DFT results

## MFM capacitor at V = 0 (film: Pca21 Hf₀.₅Zr₀.₅O₂ (111), both electrodes: Ru (0001)), 6 cation planes thick, ordered alloy, hcp Ru strained to fit the film, abrupt single-domain model, polarization counted from cubic fluorite, with Mg in place of all the outermost cations and 1 O removed for each outermost cation at its top interface, polarized toward the top interface, at the interface that the polarization points toward
r2SCAN+rVV10 results
remark: not checked against measurements; the film reconstructed here
O(film)–Ru(electrode) contacts per unit interface area: 2.2 per nm²
d_min(O_film–Ru_electrode): 2.11 Å
average O(film)–Ru(electrode) contact distance: 2.11 Å
Mg(film)–Ru(electrode) contacts per unit interface area: 24.3 per nm²
d_min(Mg_film–Ru_electrode): 2.70 Å
average Mg(film)–Ru(electrode) contact distance: 3.10 Å